Calculated properties

| Compound | Symmetry | Case | Theory | Work function [eV] |
|---|---|---|---|---|
| YHfN2 | P4/mmm | (110) surface | DFT (r2SCAN) | 1.59 |